DFT results

Task: estimate the harmonic transition-state theory on r2SCAN+rVV10//rev-vdW-DF2 result for the dissociation of adsorbed SiHN(C(CH3)(NCH(CH3)2))(CH(CH3)2) into adsorbed iPr-amd and adsorbed SiH on Co/Si-terminated CoSi(100) (iPr-amd: N,N'-diisopropylacetamidinate) (remark: the same calculation in rev-vdW-DF2 missed its lab check on barriers; the slab's lower magnetic state isn't used).
Answer: log10 of the forward rate constant in s⁻¹ (200 °C) 11.1, log10 of the forward rate constant in s⁻¹ (300 °C) 11.4, log10 of the forward rate constant in s⁻¹ (400 °C) 11.6 and log10 of the backward rate constant in s⁻¹ (300 °C, per site at unit coverages) 8.8

Q: What does optB88-vdW on rev-vdW-DF2 geometries give for an ordered monolayer of the thiol C12H26S (R-SH → RS* + ½ H2, R = dodecyl) on bare Ru(0001) substrate (packing density 3.97 molecules/nm², 1 per supercell) (remark: not checked against measurements)?
A: The reaction energy per molecule (from the uncoated surface and the gas, negative if favourable) is -3.45 eV.

Task: estimate the RPBE//rev-vdW-DF2 result for NH2 adsorbed on Mo(321) (cell cross-section 1.11 nm^2).
Answer: mean formation energy per adsorbate (12.6 per nm², against NH3(g) and H2(g)) -0.30 eV and mean formation energy per adsorbate (16.2 per nm², against NH3(g) and H2(g)) 0.09 eV

Task: estimate the rev-vdW-DF2 result for SiHOC(CH3)(CHC(CH3)(O)) adsorbed on Co/Si-terminated CoSi2(110).
Answer: net Bader charge on the adsorbate -1.65 e, work function change on adsorption (one adsorbate per 1.21 nm²) -0.69 eV and highest harmonic wavenumber of the adsorbate 3030 cm-1

Task: estimate the r2SCAN result for a Zn atom (neighbours O at 1.93, 1.94 and 2.23 Å; nearest metal Zn at 2.61 Å; 1.74 Å from the defect) with the most spin in its sphere at an O vacancy (charge +1; the missing O was bonded to 1 In, 1 Ga and 2 Zn; nearest metals Zn at 1.7 Å, Zn at 2.0 Å, In at 2.3 Å, Ga at 2.9 Å and Ga at 3.7 Å) in amorphous mixed oxide of indium, gallium and zinc in the atomic proportions 1:1:2 (remark: a learned potential made the glass; this form is never the stable one in HSE06).
Answer: net s spin on the atom (in its PAW sphere) 0.076 electrons, net p spin on the atom (in its PAW sphere) 0.064 electrons and net d spin on the atom (in its PAW sphere) 0.005 electrons

Q: What does HSE06 give for a defect pair of a H interstitial and a N-on-O substitution in anatase (titanium dioxide) (charge +1, spin 1/2, about Cs symmetry, nucleus: O with 3 Ti at 1.94 to 1.96 Å, 2.9 Å from the atom with the most spin, mean of 2 alike) (remark: this charge is never the stable one)?
A: The principal ¹⁷O hyperfine value (smallest in size) is -0.85 MHz, the principal ¹⁷O hyperfine value (middle in size) is -0.98 MHz, the principal ¹⁷O hyperfine value (largest in size) is -15.1 MHz and the core-polarization part of the isotropic ¹⁷O hyperfine coupling is 3.83 MHz.

Q: What does B2GP-PLYP-D3(BJ)//ωB97X-D3(BJ) give for gaseous GaS (name: gallium monosulfide) (remark: not checked against measurements)?
A: The vertical ionization energy is 9.30 eV, the adiabatic ionization energy is 8.86 eV, the vertical electron affinity is 2.66 eV and the anion vertical detachment energy is 2.71 eV.

Q: What does optB88-vdW//rev-vdW-DF2 give for SiBr3Cl adsorbed on Si-terminated ZrSi2(021) (axes c < a < b) (remark: the same calculation in rev-vdW-DF2 missed its lab check on binding energies)?
A: The harmonic free energy of adsorption at 10 Pa (200 °C) is 0.71 eV, the harmonic free energy of adsorption at 10 Pa (300 °C) is 0.97 eV and the harmonic free energy of adsorption at 10 Pa (400 °C) is 1.22 eV.

Q: What does HSE06 give for interstitial As diffusion in HZO (Pc) (an ordered alloy, path: the lowest for long-range travel along one line, charge -1) (remark: a rival form or path lies close; not checked against measurements)?
A: The lowest principal value of the saddle's elastic dipole less the ground state's orientation average (positive if it expands the crystal) is -18.0 eV, the middle principal value of the saddle's elastic dipole less the ground state's orientation average (positive if it expands the crystal) is -1.1 eV and the highest principal value of the saddle's elastic dipole less the ground state's orientation average (positive if it expands the crystal) is 8.4 eV.

Task: estimate the harmonic transition-state theory on optB88-vdW//rev-vdW-DF2 result for the reaction NiCp2* → Ni(cyclo[CCHCHCHCH])(Cp)* + H* on Ni/Si-terminated NiSi(111) precovered with 1.3 (Cp) per nm² (cell cross-section 1.54 nm^2) (remark: the same calculation in rev-vdW-DF2 missed its lab check on clean surfaces' barriers; any barrier to entering the layer is left out; may be too fast, as any rise to the separated fragments isn't counted).
Answer: log10 of the reaction probability per collision from the gas (300 °C, if the layer doesn't block it) 0.0

Task: estimate the detailed balance with unit sticking on r2SCAN+rVV10//rev-vdW-DF2 result for SiCl2I2/C54-TiSi2(131) (Si/Ti-terminated, axis convention a < b < c) (remark: the same calculation in rev-vdW-DF2 missed its lab check on binding energies; an adsorbate has partly split; some starts fell apart, so it may be short-lived).
Answer: log10 of the desorption rate constant in s⁻¹ (200 °C) -9.4, log10 of the desorption rate constant in s⁻¹ (300 °C) -4.9 and log10 of the desorption rate constant in s⁻¹ (400 °C) -1.7

Task: estimate the HSE06 on r2SCAN+rVV10 geometries result for HfO2 with the monoclinic P21/c crystal structure (pinned to the (101) surface mesh of the polar phase at +2% biaxial strain, own lowest-energy film orientation) (remark: not checked against measurements).
Answer: highest filled level relative to the polar Pca21 film's (aligned at the anions) -0.16 eV and lowest empty level relative to the polar Pca21 film's (aligned at the anions) -0.19 eV

Task: estimate the r2SCAN on r2SCAN+rVV10 geometries result for one He atom in Al2O3 glass (bottleneck of one cell, ring atoms: 5 Al and 5 O, center to nearest atom of unperturbed glass: 1.58 Å, shortest contact: 1.74 Å for He–Al) (remark: not checked against measurements; a learned potential made the glass; bonds of the glass change).
Answer: barrier to permeation (highest point of the easiest path through the glass, relative to the free gas) 1.98 eV and barrier to diffusion (highest point of the easiest path through the glass, relative to the lowest site) 1.80 eV

Q: What does HSE06 on r2SCAN geometries give for the Ga vacancy at the As core of the 90° Shockley partial in GaAs (F-43m) (Burgers vector 1/6⟨112⟩, line along ⟨110⟩, glide plane (111), core structure: glide set, with the double-period reconstruction, one defect per 16.0 Å of line) (remark: not checked against measurements)?
A: The most stable charge state (at the core, Fermi level at mid-gap) is -3 e, the most stable charge state (in the bulk, Fermi level at mid-gap) is -2 e, the transition level above the bulk valence band (+3/+1, in the bulk) is 0.19 eV, the transition level above the bulk valence band (+1/-2, in the bulk) is 0.51 eV and the transition level above the bulk valence band (-2/-3, in the bulk) is 0.71 eV.

Task: estimate the rev-vdW-DF2//r2SCAN+rVV10 result for the reaction [C4H9S]* + HfCl4 → Cl* + [C4H9S]HfCl3 at a full inhibitor layer of butanethiol (bound by BuSH + OH* → C4H9S* + H2O; 5.6 per nm²) on Cu2O(100) with 5.6 bridging OH per nm² (a model of copper's native oxide) (1.43 nm² cell) (remark: not checked against measurements; from a constrained structure, not a true saddle).
Answer: transition-state energy (relative to the separated reactants) 3.70 eV and activation barrier (from the adsorbed state) 3.98 eV

Q: What does HSE06 give for V_OH defect (one H inside an O vacancy) in a-In-Ga-Zn-O with In:Ga:Zn = 5:1:6 (remark: a learned potential made the glass; not checked against measurements; leaves out levels buried in the valence band; some of its traps are shallow in r2SCAN, and may ionise in a larger cell)?
A: The standard deviation over sites of the filled Kohn-Sham defect level (charge -1) is 0.28 eV.

Q: What does ωB97M-V/SMD//B3LYP-D4 give for the aqueous SiH2(OH)-Ge(GeH3)3 + OH⁻ reaction (Si–Ge cleavage, SiGe cluster model) (plus 3 explicit H2O, etchant conc. 1 M, proceeding associatively) (remark: this method missed its lab check; ωB97M-V's barriers for Ge and SiGe are far above those from measured etch rates)?
A: The gas-phase electronic part of the Gibbs energy barrier at 25 °C is 39.9 kJ/mol, the continuum solvation part of the Gibbs energy barrier at 25 °C is 10.0 kJ/mol, the zero-point part of the Gibbs energy barrier at 25 °C is -2.6 kJ/mol, the thermal enthalpy part of the Gibbs energy barrier at 25 °C is -3.6 kJ/mol and the entropic (-TΔS) part of the Gibbs energy barrier at 25 °C is 9.5 kJ/mol.

Q: What does CCSD(T)//ωB97X-D3(BJ) give for gaseous SF4 (name: sulfur tetrafluoride) (remark: not checked against measurements)?
A: The vertical ionization energy is 12.87 eV and the anion vertical detachment energy is 4.09 eV.

Q: What does r2SCAN on r2SCAN+rVV10 geometries give for an Sr_Hf–V_O pair at the 180° domain wall lying in the (010) plane of the polar o-phase (Pca2₁) of HfO2 (defect complex of charge 0 at (0, 0, 0) and (0.25, -0.25, -0.25) in the paraelectric parent cell, 3-coordinated O site, one per 53 Å² of wall, tetragonal pattern unreversed, polar layers unshifted, oxygen staying within its cation tetrahedron as the wall advances) (remark: not checked against measurements)?
A: The barrier for the same area of wall without the defect is 0.282 eV.

Task: estimate the r2SCAN-D4//ωB97X-D3(BJ) result for gaseous BHBr2 (name: dibromoborane) (remark: not checked against measurements).
Answer: vertical electron affinity 0.30 eV, adiabatic electron affinity 0.74 eV and anion vertical detachment energy 1.63 eV

Q: What does r2SCAN give for an In atom (bonded to 7 O; 3.68 Å from the defect) at interstitial H (charge -1; as H on metal; nearest metals Zn at 1.8 Å, Zn at 2.0 Å, Ga at 2.0 Å, Ga at 2.8 Å and Zn at 3.1 Å) in a-InGaZnO4 obtained at a quenching rate of 3 K ps⁻¹ (remark: not checked against measurements; a learned potential made the glass; usually not the lowest form at this charge; without the cell's charged background, about 0.2 eV higher per unit of positive charge; with the core hole its sign may differ)?
A: The initial-state In 1s binding-energy shift (relative to its element's mean in the defect-free film) is 0.18 eV and the initial-state In 1s binding-energy shift (relative to the same atom without the defect) is -0.02 eV.

Q: What does PBE0-D3(BJ)//ωB97X-D3(BJ) give for dissociative ionization of gaseous NbF by electron impact to form Nb⁺ + F + 2 e⁻ (remark: not checked against measurements; an atom's spin-orbit lowering may be too small)?
A: The thermochemical threshold energy at 0 K is 12.57 eV.

Q: What does r2SCAN + T-matrix and Boltzmann transport give for interstitial Ni in cubic BAs (F-43m) (neutral) (remark: this method missed its lab check; rough, as an atom is too loosely held to be harmonic)?
A: The lattice thermal conductivity at 300 K (1e17 defects/cm³) is 1440 W/(m K), the lattice thermal conductivity at 300 K (1e18 defects/cm³) is 1340 W/(m K), the lattice thermal conductivity at 300 K (1e19 defects/cm³) is 835 W/(m K), the lattice thermal conductivity at 300 K (1e20 defects/cm³) is 228 W/(m K) and the lattice thermal conductivity at 300 K (1e21 defects/cm³) is 48.7 W/(m K).

Task: estimate the scalar-relativistic CCSD(T) result for a single gas-phase pair of neutral Fe and Sb atoms (lowest potential curve found, separated-atom asymptote set to zero) (remark: not checked against measurements).
Answer: interaction energy (0.7 Å apart) 635.7 eV, interaction energy (0.8 Å apart) 393.5 eV, interaction energy (1 Å apart) 163.7 eV, interaction energy (1.1 Å apart) 105.0 eV, interaction energy (1.3 Å apart) 43.89 eV and interaction energy (1.5 Å apart) 18.36 eV

Q: What does ωB97M-V//ωB97X-D3(BJ) give for gaseous PtI2 (name: platinum diiodide) (remark: the singlet is spin-contaminated, so the true gap is probably about twice this)?
A: The electronic energy of the singlet relative to the triplet is 0.22 eV.

Q: What does ωB97M-V/SMD//B3LYP-D4 with no outer waters give for the aqueous conversion of [Cd(HO2)2(H2O)4] (octahedral, singlet, ligand bound by 2 O, protonated at O ×2) to [Cd(HO2)2(H2O)3] (square pyramidal, singlet, ligand bound by 2 O, protonated at O ×2) (balanced by liquid water; ligand, in any protonation state: peroxide) (remark: not checked against measurements)?
A: The standard Gibbs energy change at 25 °C is -4.1 kJ/mol.

Task: estimate the transition-state theory on r2SCAN+rVV10 result for tricarbonyl(2,3-dimethylbutadiene)ruthenium adsorbed on a full inhibitor layer of butylphosphonic acid (bound by BuPO3H2 + OH* → PC4H10O3* + H2O; 3.4 per nm²), less one molecule per cell, on amorphous SiO2 with 4.1 OH per nm² (1.45 nm² cell, gas at 10 Pa) (remark: not checked against measurements; one patch of a glass that a learned potential made; the slab has a lower form; with estimated vibrations).
Answer: log10 of the equilibrium fractional coverage by the intact molecule, ignoring reactions (250 °C) -7.5

Task: estimate the PBEsol result for ZrO2:La,F (P21/c monoclinic) with 12.5% cation-site La and 6.25% anion-site F (zero pressure, one Zr28La4O60F4 SQS) (remark: not checked against measurements).
Answer: calculated band gap (counting any defect levels) 3.85 eV

Task: estimate the ωB97M-V//ωB97X-D3(BJ) result for loss of Br⁻ from gaseous BOBr⁻ to give BO (remark: not checked against measurements).
Answer: dissociation energy at 0 K 1.56 eV

Task: estimate the ωB97M-V/SMD//B3LYP-D4 result for the first-formed intermediate in the aqueous reaction of HF with the GeO2 model cluster Ge(OH)3-OGe(OH)3 that cleaves the germanium–oxygen bond (3 further explicit waters, etchant at 1 mol/L, associative path; at this point: adduct).
Answer: Ge-O Wiberg bond order (bond to the leaving group) 0.54, intrinsic atomic orbital charge on the central Ge 1.76 e, intrinsic atomic orbital charge on the leaving O -0.92 e and Ge-F Wiberg bond order (new bond) 0.48

Q: What does r2SCAN+rVV10 give for N in place of O at the 180° domain wall on (010) in polar orthorhombic (Pca21) Hf0.5Zr0.5O2 (with the tetragonal pattern reversed and the polar layers in register, which is locally Pbca, cations ordered in planes that alternate along c, at +1% biaxial strain across the polar axis, charge -1, defect at (0.25, 0.25, 0.25) of the non-polar parent's cell, 4-fold O site, one defect per 53 Å² of wall, wall moving with oxygen crossing the cation plane) (remark: not checked against measurements; uncorrected for its images' field, which can attract the wall)?
A: The barrier for the wall to step through the defect (easier direction) is 0.791 eV, the barrier for the wall to step through the defect (harder direction) is 0.801 eV, the highest overall climb for the wall to pass the defect (easier direction) is 0.859 eV and the highest overall climb for the wall to pass the defect (harder direction) is 0.877 eV.

Task: estimate the r2SCAN result for normal O site near the interface of an amorphous HfO2 film on amorphous In3GaZn2O8 (1.6 Å into the amorphous In3GaZn2O8 from interface 2, total charge +1, reaction: O-H → H on another O, sought towards the channel's middle) (remark: one path at one site in one model; the end is hardly a minimum; the products have a lower arrangement; not checked against measurements).
Answer: reverse barrier 0.00 eV